Calculated properties

KNbO3 (space group Pm-3m) was studied in r2SCANh, where its net magnetic moment equals 0.00 μB/atom.
CaCTeO5 (space group Pbca) was studied in DFT-r2SCAN, where its shear modulus equals 33 GPa and its Young's modulus equals 83 GPa.
Within B3LYP, Si16SeS31 (space group C2) is found to have a formation energy of -0.69 eV/atom.
AuCN (space group P6mm) was studied in r2SCAN+rVV10, where its net magnetic moment equals 0.00 μB/atom.
Sc3GaC3 (space group Pmma) was studied in r2SCAN+rVV10, where its net magnetic moment equals 0.00 μB/atom.
a Fe6BP(20-1) slab (space group C2) was studied in RPBE, where its adsorption energy of N by RPBE equals -0.30 eV.
Within DFT-PBEsol, a Ru7B3(21-30) slab (space group P63mc) is found to have a surface energy of 3.07 J/m2.
An Y substitutional on Hf (Y_Hf) in monoclinic hafnium oxide (space group P21/c) was studied in r2SCAN, against HSE06's band edges, where its defect's acceptor level, above the valence-band top equals 0.76 eV and its defect's deepest level, from the nearer band edge equals 0.76 eV.
LaIn3S6 (space group P21/m) was studied in r2SCAN+rVV10, where its formation energy equals -1.21 eV/atom.
Within DFT-r2SCAN, a MnFe4Ga(001) slab (space group P-1) is found to have a surface energy of 1.97 J/m2.
Within r2SCAN+U, MnTaO4 (space group P-1) is found to have a density of 7.51 g/cm³ and an energy above competing phases of -4 meV/atom.
perovskite potassium magnesium fluoride was studied in DFT-HSE06, where its net magnetic moment equals 0.00 μB/atom.
RbSr(CO3)F (space group P-6m2) was studied in DFT-r2SCAN, where its net magnetic moment equals 0.00 μB/atom.
Within DFT-r2SCAN, Fe2Co5Ni5 (space group P4/mmm) is found to have a volume of 10.8 Å³/atom.
BaPr2CuO5 (space group P4/mbm) was studied in r2SCAN+rVV10 (remark: 4f moments left out; the magnetic order is undecided), where its largest atomic moment equals 0.61 μB, its magnetisation equals 0.09 T and its lead of parallel spins over the best other order equals 0.0 meV per magnetic atom.
PuTe3 (space group Cmcm) was studied in r2SCAN+rVV10, where its formation energy equals -0.96 eV/atom.